DFT results

Calculations on CaV2O5 [P2_1/m] with vdW-DF-cx yield a maximum local spin moment of 0.894 μB. Calculations on the Va_Te (q = 0) defect (site 3 of 3) in Hg3Zn2Se2Te3 [Cm] (30 atoms per supercell) with r2SCAN meta-GGA yield an avg. 1NN radial relaxation around the defect (+ outward, − inward) of -0.193 Å and a greatest distance moved by any host atom of 0.923 Å. With OFR2, we obtain for CSn2Pb [Pmn2_1] (remark: doubtful: it includes the strain energy of another functional's geometry) a ΔE_f of 0.62 eV per atom. With r2SCAN-L, we obtain for TiV3C2Ge2 [P3m1] an electronic DOS in a window of about ±0.4 eV centered on the Fermi energy of 0.611 states/eV per atom. With vdW-DF-cx, we obtain for the Ni_i (q = 0) defect in Ni5GaSe8 [I-4m2] (28-atom supercell, elemental reference states) (remark: doubtful: it includes the strain energy of another functional's geometry) an E_form of 0.42 eV. With WC, we obtain for Na3TaS4 [I-42m] a m_e* of 1.07 m0. With EV93, we obtain for the BaSbO2Cl (100) surface [Cmcm] (8.7 Å thick) an ionization potential (IP) of 5.25 eV. With r2SCAN meta-GGA, we obtain for the Sb_Bi defect in Zr6CuBi2 [P31m] (1-in-6 replacement) an a of 7.806 Å, a unit-cell edge length c of 3.803 Å, an average distance from the impurity site to the 9 nearest atoms of 3.021 Å and a ΔV/V (per-atom volumes) of -0.621 %. With DFT-LDA, we obtain for a sheet of Pt4S3Se3Te2 [Cm] (2 layers) an electronic DOS in a window of about ±0.2 eV centered on the Fermi energy of 0.223 states/eV per atom. Calculations on NiPd5Si3 [Amm2] with HSEsol yield an electronic DOS in a window of about ±0.4 eV centered on the Fermi energy of 0.168 states/eV per atom. Calculations on MnAs2F12 [P-1] with rVV10 yield a volume per atom of 12.9 Å³/atom. With HSE06 hybrid DFT, we obtain for the Ba2Y2O5 (010) surface [C2/m] (4.3 Å thick) a computed electronic band gap of 3.58 eV. With r2SCAN meta-GGA, we obtain for the CoPtCu4 (10-10) surface [P-3m1] (13.5 Å thick) a workfunction of 4.74 eV. Calculations on the Ti6C2N (100) surface [P4_2/mnm] (5.0 Å thick) with DFT-LDA yield a workfunction of 2.84 eV. With MACE-MPA-0 (machine-learned potential), we obtain for HfNbPt2Ge2 [Pmn2_1] a polycrystalline shear wave velocity of 2.324 km/s and a Debye temperature from elastic constants of 305.3 K. With HSE06+D3(BJ), we obtain for the Cl_Se defect (site 3 of 3) in TaPtSSe3 [P3m1] (1-in-12 replacement) an electronic DOS in a window of about ±0.4 eV centered on the Fermi energy of 0.322 states/eV per atom. Calculations on the Li2HgHF6 (100) surface [C2/m] (11.2 Å thick) with r2SCAN+SOC yield an electron affinity χ of 7.84 eV. Calculations on the GaAl2As3 (010) surface [Pmn2_1] (12.1 Å thick) with HISS yield a computed electronic band gap of 1.85 eV. Calculations on the fluorite-type UN2 (111) surface (12.1 Å thick) with r2SCAN meta-GGA yield a surface formation energy of 1.20 J/m². With r2SCAN meta-GGA, we obtain for Nb8CuNi3Al12 [R-3m] an electronic DOS in a window of about ±0.4 eV centered on the Fermi energy of 0.514 states/eV per atom and an energy of mixing ΔE_mix (reference states: Nb2CuAl3 and Nb2NiAl3, both in space group R-3m) of 0.477 meV atom⁻¹. With PET-MAD-S 1.6 (machine-learned potential), we obtain for La2Pt6Zn [P-3m1] a ΔE_f of -0.93 eV per atom. With optB86b-vdW, we obtain for a free-standing 2D crystal of ZrICl [C2/m] (1 layer thick) an electron affinity χ of 3.61 eV. Calculations on the Zn_Si defect (site 1 of 2) in orthorhombic FeSi2 (1-in-16 replacement) with r2SCAN+rVV10 yield a cell spin magnetic moment of 2 μB and a maximum local spin moment of 1.374 μB. With PET-OMat-S (machine-learned potential), we obtain for the Va_Zr (q = 0) defect (site 1 of 2) in Zr3WN6 [Cmc2_1] (40-atom supercell, elemental reference states) an E_form of 11.78 eV.